Calculated properties

1. amorphous HfO2 with an unpassivated surface, etch step *HfBr3 + HBr(g) → *HfBr3-Br + H (on 1 O), where Br is shared with Hf and Hf (HBr splitting its H-Br bond; once the site has reacted with 3 HBr), 1.19 nm² slab cell: RPBE//r2SCAN+rVV10 (remark: not checked against measurements; a higher saddle may lie on the way; a lower path may exist; a surface atom is also pulled from its site; one patch of a glass that a learned potential made; the saddle covers only a later part of the step; the saddle may be that of another motion) activation barrier (from the start of the path) 0.00 eV, transition-state energy (relative to the separated reactants) -0.97 eV, overall barrier (largest rise from any state to a later one) 0.12 eV
2. single-silanol-terminated (101) surface of α-cristobalite SiO2 with a hydroxyl density of 4.9 nm⁻², etch step (*O)TiF3 + HF(g) + H2O(g) → *OH + H2O(g) + TiF4(g) (HF breaking the last Ti-O back bond, with H2O as the proton's relay; once the site has reacted with 2 HF; Ti in place of the reacting Si atom; the site also has a dative bond to *OH), A_cell = 1.63 nm²: rev-vdW-DF2//r2SCAN+rVV10 (remark: r2SCAN+rVV10 missed its lab check on barriers; a higher saddle may lie on the way; the saddle covers only a later part of the step) activation barrier (from the adsorbed state) 0.73 eV
3. Cl/Si0.5Ge0.5(100)-(2×1) at a coverage of one Cl on each dimer atom, etch step H(g) → H (on the site's neighbour Si), with the surface's Si-Si parted (the first reaction of H• near the Ge-Si back bond of (*Ge)(*Si)(*SiCl)GeCl), near the site: one Si that starts bonded to Si at 2.35, Si at 2.37, Si at 2.38 and Ge at 2.41 Å, 1.22 nm² cell: r2SCAN+rVV10 (remark: this method missed its lab check on barriers; another bond may react more easily; one random arrangement of the alloy; semilocal DFT tends to lower or remove radicals' barriers; the saddle may be that of another motion) activation barrier (from the adsorbed state) 0.02 eV, transition-state energy (relative to the separated reactants) -0.05 eV, reverse barrier 0.99 eV, overall barrier (largest rise from any state to a later one) 0.02 eV
4. H-ended Ge(111), one H bonded to each top-layer Ge atom, reaction Ge-H* + WF6 → Ge-WF5* + HF (ligand exchange on a hydrogen-ended surface), in-plane supercell area 1.25 nm²: HSE06-D3(BJ)//r2SCAN+rVV10 (remark: not checked against measurements; its electronic state is in doubt) activation barrier (from the adsorbed state) 1.64 eV, overall barrier (largest rise from any state to a later one, desorption included) 1.64 eV
5. amorphous Si3N4 with 4.3 NH2 and 4.3 NH per nm², etch step (*N)3Si(OH) + H2O(g) + H2O(g) → (*N)2Si(OH)2 + *NH + H2O(g) (H2O breaking the Si-N back bond, with a second H2O as the proton's relay), at the Si that starts bonded to O at 1.65, N at 1.74, N at 1.75 and N at 1.77 Å, whose 1.75 Å bond breaks, 1.16 nm² cell: r2SCAN+rVV10 (remark: this method missed its lab check on barriers; a lower path may exist; its edge-sharing tetrahedra may be unusually reactive; one patch of a glass that a learned potential made; one site of one small amorphous model; the surface is metastable, as it has a lower form) activation barrier (from the adsorbed state) 2.84 eV, transition-state energy (relative to the separated reactants) 1.54 eV, reverse barrier (from the adsorbed products) 2.76 eV
6. bare GaN(10-10) facet, reaction NH3 → NH2* + H* (dissociative adsorption), in-plane supercell area 0.99 nm²: ωB97M-V//r2SCAN+rVV10 (remark: r2SCAN+rVV10 missed its lab check on barriers) activation barrier (from the adsorbed state) 0.29 eV, transition-state energy (relative to the separated reactants) -1.31 eV, reverse barrier 0.38 eV
7. (2×2) GaAs(100) capped by As dimers, one H per dimer, etch step *Ga + *AsH + HF(g) + HF(g) → *Ga-F + *AsH-H + HF(g) (HF splitting its H-F bond over Ga and AsH, with a second HF as the proton's relay), 1.28 nm² slab cell: rev-vdW-DF2//r2SCAN+rVV10 (remark: not checked against measurements) activation barrier (from the adsorbed state) 0.96 eV, transition-state energy (relative to the separated reactants) 0.22 eV, reverse barrier (from an intermediate) 0.92 eV
8. Al2O3(1-102) (α phase, clean surface), etch step CH2F2(g) → CH2F (on 1 Al and 1 O) + F (on 1 Al) (CH2F2 breaking its C-F bond), A_cell = 1.22 nm²: RPBE//r2SCAN+rVV10 (remark: not checked against measurements) activation barrier (from the adsorbed state) 1.27 eV, transition-state energy (relative to the separated reactants) 1.26 eV, reverse barrier 2.36 eV
9. Si(100)-2×1 slab with the dangling bond of every dimer atom saturated by one H, reaction Si-H* + Si3H8 → Si-SiH2(SiH3)* + SiH4 (ligand exchange on a hydrogen-ended surface), A_cell = 1.18 nm²: HSE06-D3(BJ)//r2SCAN+rVV10 with a CCSD(T) cluster correction (remark: not checked against measurements) activation barrier (from the adsorbed state) 2.61 eV, transition-state energy (relative to the separated reactants) 2.00 eV, reverse barrier (from the adsorbed products) 2.76 eV, overall barrier (largest rise from any state to a later one, desorption included) 2.61 eV
10. clean wurtzite ZnO(10-10) surface, etch step CH2F2(g) → CH2F (on 1 O and 1 Zn) + F (on 1 Zn), with the surface's Zn-O formed, and Zn-O parted (CH2F2 breaking its C-F bond), A_cell = 1.34 nm²: rev-vdW-DF2//r2SCAN+rVV10 (remark: not checked against measurements) activation barrier (from the adsorbed state) 1.35 eV, transition-state energy (relative to the separated reactants) 0.84 eV, reverse barrier 2.22 eV